According to rev-vdW-DF2, Na2CdSbH (P4/mmm) has a mean atomic volume of 19.8 Å3/atom. At the B1WC level, Cs4ZnSb2 (R-3m) shows a mean atomic volume of 51.1 Å3/atom.